Simulation summary

We ran r²SCAN on HSE06 geometries on N on O's site next to Sc on Hf's site in HfZrO4 (space group Pc) (polar orthorhombic phase, Hf and Zr in alternate (001) planes, charge +1, spin 1/2, on the O site with 2 Hf and 1 Zr at a mean 2.11 Å, about C1 symmetry) and found that its net spin on all the Hf atoms is 0.01 electrons, its net spin on all the N atoms is 0.76 electrons, its net spin on all the O atoms is 0.23 electrons, its net spin on all the Sc atoms is 0.00 electrons and its net spin on all the Zr atoms is 0.00 electrons.
When the Sr–N complex (Sr(Hf)–N(O)) in ferroelectric orthorhombic HfO2 (charge 0, spin 1/2, on the O site with 3 Hf at a mean 2.10 Å, about C1 symmetry) is calculated with DD-PBE0 on HSE06 geometries (remark: the electron may be partly the host's own), the net spin on all the Hf atoms is 0.01 electrons, the net spin on all the N atoms is 0.74 electrons, the net spin on all the O atoms is 0.25 electrons and the net spin on all the Sr atoms is 0.00 electrons.